According to MACE-MPA-0 (machine-learned potential), the (100) surface of CoIn2 in Fddd (3.9 Å film) has an E_surf of 0.9 J m-2.
According to TM, the (010) facet of monoclinic RhZn2Ga in P2_1/m (film thickness 6.2 Å) (remark: doubtful: it includes the strain energy of another functional's geometry) has an E_surf of 1.6 J m-2.
At the PET-OMat-S (machine-learned potential) level, the (100) facet of tetragonal Nb8Co in I4/mmm (film thickness 14.4 Å) shows an E_surf of 2.4 J m-2.
At the HSE06 hybrid DFT level, the (11-20) facet of rhombohedral Cd3HgS2Se2 in R3m (film thickness 6.3 Å) shows an E_surf of 0.3 J m-2.
According to r2SCAN+SOC, the (11-20) facet of trigonal InBP2 in P3m1 (film thickness 3.6 Å) (remark: doubtful: it includes the strain energy of another functional's geometry) has an E_surf of 0.1 J m-2.
According to r2SCAN-L, the (100) facet of tetragonal HfRu2Si2 in I4/mmm (film thickness 8.1 Å) (remark: doubtful: it includes the strain energy of another functional's geometry) has an E_surf of 2.3 J m-2.
At the HSEsol level, the (010) facet of monoclinic CdSnO3 (cadmium metastannate) in P2_1/m (film thickness 11.4 Å) (remark: doubtful: it includes the strain energy of another functional's geometry) shows an E_surf of 1.2 J m-2.
According to DFT (PBEsol), the (10-10) surface of KScSe2 in P-3m1 (13.6 Å film) has an E_surf of 0.4 J m-2.
According to HSE06 hybrid DFT, the (010) surface of Ag2CdSiSSe3 in Cm (12.2 Å film) has an E_surf of 0.3 J m-2.
According to N12-SX, the (110) facet of orthorhombic NaO (sodium peroxide) in Cmce (film thickness 10.7 Å) (remark: doubtful: it includes the strain energy of another functional's geometry) has an E_surf of 0.6 J m-2.
At the PET-OMAD-S (machine-learned potential) level, the (110) facet of monoclinic CsPdBr3 in C2/c (film thickness 12.7 Å) shows an E_surf of 0.1 J m-2.
At the MACE-MPA-0 (machine-learned potential) level, the (100) surface of Pt2Pd3Zn2 in C2/m (13.1 Å film) shows an E_surf of 1.5 J m-2.